Simulation summary

rearranged form of amorphous SiO2 with F, one impact of a neutral 50 eV Ar atom, incident along the normal, aimed at a point 0.1 Å from the middle of the widest gap between the top atoms, on a line that passes 1.84 Å from F 0.5 Å below the top and 1.56 Å from O 1.2 Å below the top, slab at 0 K
functional: r²SCAN
remark: not checked against measurements; a longer run might end differently; one trajectory, not a mean; a learned potential made the glass
lasting energy change (of the relaxed slab holding the Ar and whatever left it, at rest, over the untouched slab and the free projectile): 3.89 eV

β-Si3N4(0001) termination carrying 6.0 NH2 + 6.0 NH per nm², Hf atom (in Cl4H5HfN3Ta; bonded to 3 N, and to 4 N of the surface) of the adsorbed product of the step Hf-N-H* + TaCl5 → Hf-N-TaCl4* + HCl (earlier: HfCl4 binds at N-H and loses Cl as HCl, then NH3 replaces the grafted group's Cl with NH2, releasing HCl (three times)), at a coverage of 0.67/nm²
functional: r²SCAN ΔSCF on r²SCAN+rVV10 geometries
remark: not checked against measurements; the product may have lower forms; less sure for a transition metal in a compound
Hf 4f7/2 core-level shift with respect to Hf bound to 4 Cl atoms in gaseous HfCl4: -4.87 eV
initial-state part of BE(Hf 4f7/2) − BE(4f7/2 of Hf bonded to 4 Cl in HfCl4 gas): -3.53 eV
final-state contribution to the Hf 4f7/2 core-level shift relative to Hf bonded to 4 Cl in gas-phase HfCl4: -1.34 eV

titanium nitride in Fm-3m, under [100] uniaxial compressive stress
functional: r²SCAN
remark: past the first instability in r2SCAN
true stress in compression at 14% strain: 177.9 GPa
true stress in compression at 16% strain: 225.6 GPa
true stress in compression at 18% strain: 280.0 GPa
true stress in compression at 20% strain: 342.8 GPa
true stress in compression at 22% strain: 410.5 GPa
true stress in compression at 24% strain: 475.9 GPa

cobalt in P6_3/mmc, suspended 0.45 nm diameter [0001]-oriented nanowire, periodic cell containing 6 atoms
functional: GGA-PBEsol
electronic density of states at the Fermi energy, N(EF): 2.64 states/(eV atom)

BaIr2B2 in I4/mmm, after r2SCAN structural relaxation
functional: r²SCAN
Sharvin conductance per unit area through the (001) plane: 0.201 ×10¹⁵ S/m²
Sharvin conductance per unit area through the (100) plane: 0.291 ×10¹⁵ S/m²
Sharvin conductance per unit area through the (110) plane: 0.312 ×10¹⁵ S/m²
Sharvin conductance per unit area through the (101) plane: 0.286 ×10¹⁵ S/m²
Sharvin conductance per unit area through the (111) plane: 0.307 ×10¹⁵ S/m²

substitutional N at the O site in a-InGaZnO with In:Ga:Zn = 2:1:3, where the removed O had bonds to Ga (1.86 Å), Zn (1.99 and 2.07 Å) and In (2.24 Å)
functional: HISS
remark: a learned potential made the glass; not checked against measurements, and a related check on crystals missed; one site in one model
Ec − ε(+/-): 1.67 eV
ε(+/-) − Ev: 1.48 eV

gas-phase reaction Lu(OEt)3 → Lu(OH)(OEt)2 + C2H4
functional: transition-state theory on ωB97M-V//PBE0-D3(BJ)
remark: not checked against measurements
lg(k∞/s⁻¹) at T = 200 °C: -17.3
lg(k∞/s⁻¹) at T = 300 °C: -11.9
lg(k∞/s⁻¹) at T = 400 °C: -8.1

zinc-blende GaP in F-43m, Tc on Ga's site, net spin 0 μB at charge 0 and 1 μB at charge -1
functional: HISS + one-dimensional multiphonon theory with HSE06 coupling
remark: from an extrapolated curve; other routes probably dominate; such values missed their lab check badly, and real capture can be far faster
electron capture cross section by direct multiphonon emission at 300 K for the defect in charge state 0: 5.2e-18 cm²

sinoite (disilicon dinitride oxide), O_{N}–N_{O}, charge -2, atom: O with 3 Si at 1.76 to 2.27 Å, part of the defect
functional: PBEsol ΔSCF on r²SCAN geometries
remark: such values missed their lab check
O 1s core-electron binding energy shift (ΔCEBE) relative to the pristine lattice: -3.72 eV

orthorhombic copper germanide, with lattice parameters ordered a < b
functional: r²SCAN
remark: not checked against measurements
a-axis Drude plasma energy squared: 59.6 eV²
square of the intraband plasma energy along the b axis: 49.4 eV²
square of the intraband plasma energy along the c axis: 41.3 eV²

a-InGaZnO (In:Ga:Zn = 2:2:1), random atom, in the absence of defects
functional: HSE06 ΔSCF on r²SCAN geometries
remark: not checked against measurements; a learned potential made the glass
average O 1s binding energy shift of 64 sites with respect to the O average in the defect-free film: 0.00 eV
XPS binding-energy shift of O 1s from the oxygen average in the defect-free film (lowest value among 64 sites): -0.87 eV
O 1s binding energy minus its mean over O atoms in the defect-free film, highest of 64 sites: 0.93 eV
1σ scatter in ΔEB(O 1s) over 64 sites: 0.45 eV
average O 1s binding energy of the 11 sites bonded to 2 In and 1 Ga minus the average for O in the defect-free film: -0.10 eV
mean shift in O 1s core-electron binding energy (ΔCEBE) across the 5 sites whose first coordination shell is 2 In, 1 Ga and 1 Zn, measured from the O average in the defect-free film: -0.08 eV

breaking of the Al-O bond in a cluster model of Al2O3, Al(OH)2(H2O)-OAl(OH)2(H2O), on reaction with Cl⁻ in the aqueous phase, plus 3 explicit H2O, etchant conc. 1 M, route beginning with attachment of the incoming group to the metal
functional: ωB97M-V/SMD//B3LYP-D4
remark: this method missed its lab check; includes the metal's uptake of water; the metal may hold too few waters; forms with a further bridge, which can be much lower, were left out
free energy of the pre-reaction complex with respect to the isolated reactants at 25 °C: -7.1 kJ/mol
Gibbs free energy of the first transition state (Al-Cl bond formation) relative to the separated reactants at 25 °C: 7.9 kJ/mol
Gibbs energy with respect to the infinitely separated reactants of the intermediate with the bond intact and a new group other than water coordinated to the metal at 25 °C: 4.8 kJ/mol
relative free energy of TS2 at 25 °C (Al-O cleavage, separated reactants taken as zero): 34.9 kJ/mol
ΔG of the product complex vs. separated reactants (25 °C): 19.4 kJ/mol

gas-phase ion-pair formation e⁻ + ZrCpCl → ZrCl⁺ + Cp⁻ + e⁻
functional: CCSD(T)//ωB97X-D3(BJ)
remark: not checked against measurements
minimum energy thermochemically required for the reaction at 0 K: 9.88 eV

dication [Mn(NH3)3(H2O)3]²⁺ in water, spin-5/2 octahedral complex
functional: B3LYP-D4/C-PCM with no outer waters
highest harmonic frequency: 3836 cm^-1

sixth transition state in the aqueous cleavage of the Si-N bond of Si(NH2)3-NHSiH3 (a cluster model of silicon nitride) by HF with H3O⁺, 3 further explicit waters, etchant at 1 mol/L, its parts already together, associative path; at this point: Si-N breaks
functional: B3LYP-D4/C-PCM
Si–N(leaving group) distance: 2.707 Å
absolute value of the imaginary frequency: 106 cm^-1

scandium trialuminide in Pm-3m, Co diffusion by exchange with a vacancy, Al-site substitutional–vacancy pair, vacancy also on the Al site
functional: PBEsol on r²SCAN geometries
remark: not checked against measurements; activation energies built on it missed their lab check
migration energy for three-dimensional diffusion: 1.48 eV
maximum saddle-point energy of the dopant-moving jumps, with the lowest dopant–vacancy pair as zero: 1.48 eV

IrIn2 in Fddd, crystal structure from r²SCAN, cell edges a, b, c in order of increasing length
functional: HSE
Sharvin conductance per unit area through the (111) plane: 0.551 ×10¹⁵ S/m²

Li2Si in R-3m, after r2SCAN structural relaxation
functional: LAK
Sharvin conductance per unit area through the (0001) plane: 0.181 ×10¹⁵ S/m²
Sharvin conductance per unit area through the (10-10) plane: 0.388 ×10¹⁵ S/m²
Sharvin conductance per unit area through the (11-20) plane: 0.381 ×10¹⁵ S/m²
Sharvin conductance per unit area through the (10-11) plane: 0.381 ×10¹⁵ S/m²

amorphous In-Zn oxide (In:Zn = 1:3), Zn atom (bonded to 5 O; to 4 O without the defect; 3.83 Å from the defect) at an O vacancy holding one H (charge -1; as H on metal; the missing O was bonded to 4 Zn; nearest metals Zn at 1.3 Å, Zn at 1.7 Å, Zn at 1.7 Å, Zn at 2.8 Å and In at 3.3 Å)
functional: r²SCAN
remark: such values missed their lab check; a learned potential made the glass; it may ionize in a larger cell; metals trap two of the electrons, and in HSE06 such forms are almost never as stable as charge +1; includes a lasting rearrangement of the glass
C_Q (e²qQ/h) of ⁶⁷Zn: -10.7 MHz
electric field gradient asymmetry parameter: 0.08

gas-phase dissociation GeCl2(py)⁺ → GeCl2 + pyridine⁺, py: pyridine
functional: ωB97M-V//ωB97X-D3(BJ)
remark: not checked against measurements
ΔE of dissociation at 0 K: 2.01 eV

F-terminated Si(100)-(2×1) (one F per dimer atom), etch step (*Si)2(*SiF)SiF + NH3(g) → (*Si)2(*SiF)Si(NH2) + HF(g) (NH3 replacing F), 1.18 nm² supercell
functional: HSE06-D3(BJ)//r²SCAN+rVV10
remark: its k-points omit Γ, so the gap may be too wide
calculated electronic band gap of the thin slab prior to the step, with surface states included: 1.88 eV
vacuum-referenced highest occupied eigenvalue of the slab prior to the step: -7.12 eV
lowest unoccupied level of the slab relative to the vacuum level before reaction: -5.24 eV
calculated electronic gap of the thin product slab (surface states included, no gas-phase products present): 1.89 eV
vacuum-referenced energy of the slab's highest occupied state after reaction and desorption of any volatile product: -6.58 eV
lowest unoccupied eigenvalue of the reacted slab, referenced to the vacuum level, with no gas-phase products present: -4.69 eV

clean (110) surface of molybdenum, reaction HfCl4 → HfCl3* + Cl* at a full inhibitor layer of pyridine (bound by pyridine → C5H4N* + ½ H2; 4.6 per nm²), less one molecule per cell,, 1.54 nm² slab cell, gas phase at 10 Pa
functional: transition-state theory on optB88-vdW//r²SCAN+rVV10
remark: not checked against measurements; an unconfirmed saddle; the inhibitors move aside, over an unknown barrier; the product can fall back, so it assumes a further step that takes 1 s; with estimated vibrations
lg(r_net / s⁻¹) per site, competing pathways excluded, T = 150 °C: -4.5
lg(r_net / s⁻¹) per site, competing pathways excluded, T = 250 °C: -4.8
lg(r_net / s⁻¹) per site, competing pathways excluded, T = 350 °C: -6.2

the reaction Ru(PF3)4* → Ru(PF3)3* + PF3* on Ru(0001)
functional: optB88-vdW//rev-vdW-DF2
remark: the same calculation in rev-vdW-DF2 missed its lab check; the saddle has no imaginary mode on a rigid slab
Ea from the adsorbed reactant: 0.05 eV

a-InGaZnO (In:Ga:Zn = 3:2:1), In atom (neighbours O at 2.09, 2.18, 2.22, 2.22, 2.22 and 2.41 Å; nearest metal Ga at 3.26 Å; 6.27 Å from the defect) at an O vacancy holding one H (charge 0; as H on metal; the missing O was bonded to 1 In, 1 Ga and 1 Zn; nearest metals Zn at 1.9 Å, Ga at 1.9 Å, In at 2.2 Å, Ga at 3.3 Å and Ga at 3.8 Å)
functional: r²SCAN
remark: a learned potential made the glass; this form is never the stable one in HSE06
atomic s spin population ρs in the PAW sphere: 0.004 electrons
spin-up minus spin-down p occupancy of the atom's PAW sphere: 0.002 electrons
d contribution to the atomic spin moment inside the PAW sphere: 0.001 electrons

ordered Hf0.5Zr0.5O2 in Pc, H_{i}–H_{i}, polar orthorhombic phase, Hf and Zr in alternate (001) planes, charge -1, spin 1/2, about C1 symmetry, nucleus: Zr with 1 H at 2.10 Å and 7 O at 2.10 to 2.37 Å, with the most spin
functional: HSE
remark: not checked against measurements; this charge is never the stable one
quadrupolar coupling constant of ⁹¹Zr: 29.8 MHz
asymmetry parameter η: 0.72

WCl + OH dissociation channel of the isolated WCl(OH) molecule
functional: PBE0-D3(BJ)//ωB97X-D3(BJ)
remark: not checked against measurements; a ground state's spin is unsure
dissociation energy at 0 K: 4.73 eV

θ-alumina, V_{Al}, charge -2, spin 1/2, on the Al site with 4 O at a mean 1.77 Å, about Cs symmetry, nucleus: Al with 6 O at 1.80 to 2.09 Å, part of the defect, 6.34 Å from the atom with the most spin
functional: HSE
remark: the isotropic part lacks core polarization
principal ²⁷Al hyperfine coupling of smallest magnitude: 0.10 MHz
intermediate-magnitude principal value of the ²⁷Al hyperfine tensor: -0.11 MHz
principal ²⁷Al hyperfine coupling of largest magnitude: -0.12 MHz

amorphous-Al2O3/β-Ga2O3(-201) stack, Al atom (bonded to 4 O at 1.74 to 1.79 Å; 3.5 Å from the defect's centre; 3.7 Å into the amorphous Al2O3 from the interface) at an O vacancy (charge +2; 5.4 Å into the amorphous Al2O3 from the interface) in a stack
functional: PBEsol ΔSCF on HSE06 geometries
remark: atoms' shifts narrowly missed their lab check; one small model of the interface; the glass has partly ordered; includes a wider rearrangement of the stack; atoms move off their sites; the frozen core made Al's shifts 12% off in test molecules
Al 2p BE shift (reference: mean peak position inside the amorphous Al2O3, defect absent): 0.46 eV
aluminum 2p chemical shift excluding final-state screening, referred to the average photoemission line inside the amorphous Al2O3 film without the defect: 0.47 eV
Al 2p binding energy shift arising from final-state effects, relative to the average line inside the amorphous Al2O3 in the absence of the defect: -0.01 eV

(0001)-oriented wurtzite AlN between shorted (110)-oriented tungsten electrodes, 8 cation planes thick, bcc W strained to fit the film, abrupt single-domain model, at the interface that the polarization points toward
functional: r²SCAN+rVV10
remark: not checked against measurements
interfacial separation (outermost film cations to first electrode plane): 2.59 Å
rumpling of the electrode's first atomic plane: 0.10 Å
Bader charge summed over the near half of the electrode, per interface area: -4.55 e/nm²
mean Bader charge on the outermost nitrogen atoms of the film: -2.39 e
maximum height of the film's N atoms above its outermost cation plane: -0.60 Å

MgCl2(10-14), reaction Mg* + PMe3(g) → Mg(PMe3)* at a top Mg atom (originally bonded to 5 Cl), surface unit cell of 1.56 nm²
functional: rev-vdW-DF2//r²SCAN+rVV10
remark: not checked against measurements
energy of reaction for ligand uptake: -1.01 eV

rutile-type TiO2–SnO2 superlattice with (001) interfaces, 3 and 1 cation planes in turn, stress-free, space group Imma, the ideal rutile cell's axes a ≤ b, single domain at 0 K and fixed strain
functional: GGA-PBEsol
remark: the same calculation in r2SCAN+rVV10 missed its lab check; undoped rutile TiO2 comes out much too soft
lowest eigenvalue of ε(0): 30.0
second-largest eigenvalue of the total (electronic + ionic) dielectric tensor: 188
largest eigenvalue of the static dielectric tensor: 234

pair of neutral Na and Ag atoms in vacuum, lowest electronic state found, classical scattering, repulsive part of the potential, vs. center-of-mass energy
functional: scalar-relativistic MP2
remark: not checked against measurements
diffusion cross-section Q⁽¹⁾ at E = 100 eV: 3.53 Å²
diffusion cross-section Q⁽¹⁾ at E = 300 eV: 2.07 Å²
diffusion cross-section Q⁽¹⁾ at E = 1000 eV: 1.02 Å²
diffusion cross-section Q⁽¹⁾ at E = 3000 eV: 0.482 Å²